First-principles data

Calculations on SrPbF4 (P4/nmm, no. 129) with PBE+D3(BJ) yield a formation energy per atom of -3.08 eV per atom.
Calculations on a sheet of InCr2FeO4Br4 with PBE (remark: not the ground state) yield a net magnetization of 0.89 μ_B/atom.